Computed values

| Crystal | System | Theory | Remark | Quadrupole coupling C_Q of ¹⁷O [MHz] |
|---|---|---|---|---|
| a-InGaZnO (In:Ga:Zn = 1:4:1) | O atom (bonded to 3 Ga and 1 Zn; 3.63 Å from the defect) at an O vacancy (charge +2; the missing O was bonded to 1 In and 3 Ga; nearest metals Ga at 2.1 Å, Ga at 2.2 Å, Ga at 2.3 Å, In at 2.5 Å and Ga at 3.1 Å) | HSE06 on r²SCAN geometries | such values missed their lab check; a learned potential made the glass; includes a lasting rearrangement of the glass | 3.77 |
| a-InGaZnO (In:Ga:Zn = 3:1:2) | O atom (bonded to 2 In and 2 Zn; 3.25 Å from the defect) at an O vacancy (charge 0; the missing O was bonded to 3 In and 1 Ga; nearest metals In at 1.5 Å, Ga at 1.8 Å, In at 2.3 Å, In at 2.4 Å and Zn at 3.0 Å) | HSE06 on r²SCAN geometries | such values missed their lab check; a learned potential made the glass; it may ionize in a larger cell | 1.69 |